Simulation summary

compound	symmetry	case	method	remark	energy per atom referenced to the Cm-ordered phase with 54% unlike pairs [meV per atom]
YSc₂AlN₄	P1, No. 1	P1 ordered phase, 58% dissimilar pairs	SCAN	doubtful: it includes the strain energy of another functional's geometry	27.97